DFT results

crystal  symmetry  case  functional  remark  result
orthorhombic Ti₄GaC₂  Cmcm, orthorhombic  neutral Ga-on-C antisite defect, 42-atom simulation cell, with respect to the elemental phases  DFT-PBEsol  -  defect formation enthalpy ΔH_f 3.69 eV
FeZn2  I41/amd  -  DFT-PBEsol  -  a 3.703 Å; c 21.80 Å; theoretical density 8.294 g cm⁻³; average nearest-neighbor distance 2.565 Å; closest atom–atom distance 2.545 Å
orthorhombic Li₂TlCl₃  Immm, orthorhombic  (010) facet, 12.8 Å thick film  vdW-DF-C09  -  E_vac − E_CBM 2.74 eV
MgZn2O3  P-3m1  (11-20) surface, 9.0 Å film  MACE-MPA-0 (machine-learned potential)  -  specific surface energy 1.57 J m-2
monoclinic Ru₁₀CuRh₅Pt₄  Pm, monoclinic  two solute atoms near each other  DFT-PBEsol  -  average DOS within approximately ±0.4 eV of the Fermi level 1.127 states/eV per atom; energy of the pair relative to the two isolated defects 0.026 eV
rhombohedral HfZrVSe₆  R3, rhombohedral  -  MS-B86bl  doubtful: it includes the strain energy of another functional's geometry  formation energy per atom -1.05 eV atom⁻¹
orthorhombic SrPb₃TiVO₈  Amm2, orthorhombic  -  r²SCAN-L  doubtful: it includes the strain energy of another functional's geometry  excess enthalpy over a mechanical mixture of Amm2 SrPb₃V₂O₈ and Amm2 SrPb₃Ti₂O₈ 3.062 meV atom⁻¹
SnGe3  Pmm2  -  DFT-PBEsol  -  volume 25.6 A^3/atom